Calculated properties

Task: estimate the r2SCAN+rVV10 result for ScSbTe₃ (Pnma, No. 62) (remark: without LO-TO splitting).
Answer: highest phonon wavenumber at q = 0 (without LO–TO splitting) 253 cm⁻¹

Q: What does hybrid DFT (HSE06) give for SnCa₂O₄ (Cmce, No. 64)?
A: The calculated energy gap is 4.80 eV.
Measurements on SnCa2O4 (Pbam) find a band gap of 5.05 eV.

Task: estimate the r2SCAN+rVV10 result for OsTa₈(211) surface (I4/mmm, No. 139).
Answer: work function φ 4.23 eV

Q: What does DFT (r2SCAN) give for the (201) surface of B20 RhSi (P213)?
A: The surface energy γ is 1.74 J/m².

Task: estimate the phonons at Γ and the response to a field (r2SCAN) result for CdCu₂GeSeS₃ (Cm, No. 8).
Answer: total (electronic + ionic) dielectric constant passed to AMSET 11.6 and polar phonon effective energy ħω_eff 28 meV

Q: What does r2SCANh give for Ga₅La₃O₁₂ (Ia3̄d, No. 230)?
A: The calculated minimum direct band gap is 4.58 eV, the density ρ is 6.31 g cm⁻³ and the decomposition energy (negative if stable) is 1 meV/atom.

Q: What does DFT (r2SCAN) give for ZrSc₅N₄ (C2/m, No. 12)?
A: The r2SCAN λ⟨ω²⟩ with spin-orbit correction where applied is 457 meV² and the α²F-weighted log-average phonon energy from r2SCAN, including any correction for SOC is 38.2 meV.

Task: estimate the perturbation theory for the Raman spectrum (r2SCAN, on rev-vdW-DF2's modes) result for HoSeF (Pnma, No. 62).
Answer: fraction of the total integrated Raman intensity in the strongest peak 26 %

Task: estimate the DFT (r2SCAN) result for Th2CN (R-3m).
Answer: TDDFT absorption depth at 30.4 nm 22.1 nm, TDDFT absorption depth at 58.4 nm 8.0 nm, reflectivity at 30.4 nm (TDDFT) 2.16 % and reflectivity at 58.4 nm (TDDFT) 8.6 %

Task: estimate the r2SCAN+rVV10 result for L10 GaMn (P4/mmm, No. 123).
Answer: bulk elastic modulus 105 GPa

Q: What does HSE06, on the structure from r2SCAN+U, of the electrons alone, at long wavelengths give for FeMnY₂O₆ (P2₁/c, No. 14)?
A: The birefringence magnitude is 0.069 and the refractive index is 2.237.

Q: What does hybrid DFT (HSE06) give for CdZnTe2 (I-42d)?
A: The calculated minimum direct band gap is 1.81 eV and the calculated E_g^SOC is 1.51 eV.

Q: What does hybrid DFT (HSE06) give for Tl2TiF6 (P-3m1)?
A: The calculated energy gap is 5.12 eV.

Q: What does r2SCAN, quasi-harmonic to first order give for TiFe₂Si (Fm3̄m, No. 225)?
A: The average linear CTE at 300 K (r2SCAN) is 6.5 ppm/K, the linear thermal expansivity α averaged from 300 K to 1000 K using the r2SCAN meta-GGA is 7.4 ppm/K, the Grüneisen γ (300 K, r²SCAN) is 1.56 and the α_V B_T (300 K, r²SCAN) is 4.83 MPa/K.

Task: estimate the r2SCAN, from the optical spectrum result for MoWNb₂ (Fm3̄m, No. 225).
Answer: intraband plasma frequency 8.17 eV

Task: estimate the DFT (r2SCAN) result for Y12Fe5C15 (P-62m).
Answer: magnetic moment per atom 0.00 Bohr magnetons per atom

Task: estimate the Boltzmann equation in r2SCAN+rVV10, with Pb's mass set to 15 result for CdCu₂PbTe₃S (Cm, No. 8) (temperature: 300, mass of: Pb, mass: 15.0).
Answer: r²SCAN BTE mode-averaged phonon linewidth normalized by frequency at 300 K with mass substitution on one element 2.33 %, share of κ_lat due to interband phonon tunnelling at 300 K (r2SCAN, Boltzmann equation, mass substitution on one element) 2.13 %, relative weight of four-phonon processes in the scattering of heat-conducting phonons at 300 K after changing the mass of one atomic species (r2SCAN Boltzmann transport) 17.6 % and phonon MFP at 50% κ_L accumulation at 300 K from the r2SCAN BTE with the atomic mass of one element modified 78.8 nm

Task: estimate the r2SCAN+D4 with independent particles and HSE06's gap result for Y2Te3 (Fddd).
Answer: polarization-dependent absorption edge shift 0.31 eV, theoretical maximum solar cell efficiency for a film 500 nm thick 11.7 %, independent-particle electronic dielectric constant 8.10 and absorption coefficient at 589 nm 1.03 per μm

Task: estimate the anisotropic Eliashberg theory in r2SCAN result for Zn₅MgSc₄ (P4/mmm, No. 123) (spin-orbit: if heavy).
Answer: anisotropic Eliashberg T_c (r2SCAN, with any spin-orbit correction) 0.0 K

Q: What does DFT (r2SCAN) give for Ga₄RhNi₃ (P4/mmm, No. 123)?
A: The r.m.s. velocity on the Fermi surface is 6.23 10⁵ m/s, the plasma frequency along the a axis is 5.91 eV, the plasma frequency ω_p along b is 5.91 eV and the c-axis plasma energy ħω_p is 4.43 eV.

Task: estimate the hybrid DFT (HSE06) result for SrMo5O8 (P21/c).
Answer: calculated energy gap 0.72 eV

Q: What does hybrid DFT (HSE06) give for Bi₃LuO₆ (R3̄, No. 148)?
A: The calculated energy gap is 3.45 eV.

Task: estimate the perturbation theory (r2SCAN) result for GaScO₃ (Pnma, No. 62).
Answer: high-frequency dielectric constant used as input to AMSET 4.5

Q: What does r2SCANh give for MoFeLaCaO₆ (Pc, No. 7)?
A: The calculated minimum direct band gap is 0.89 eV, the density ρ is 5.90 g cm⁻³ and the decomposition energy (negative if stable) is 22 meV/atom.